DFT results

4H-ZnS in P63mc, started as P63mc (form 2); PW91 (remark: doubtful: it includes the strain energy of another functional's geometry); ΔE relative to P63mc (form 1) 1.94 meV per atom